Simulation summary

r²SCAN on HSE06 geometries gives an Ag$_{Ge}$ center in rutile germanium(IV) oxide (charge 0, spin 1/2, about D2h symmetry, nucleus: O with 2 Ge at 1.82 Å and 1 Ag at 2.05 Å, 2.05 Å from the atom with the most spin, mean of 2 alike) (remark: in a test radical the isotropic part was over 25% off the all-electron value) an isotropic hyperfine parameter a for ¹⁷O of -119 MHz and a ¹⁷O dipolar hyperfine coupling T (A∥ = a$_{iso}$ + 2T) of -29.1 MHz.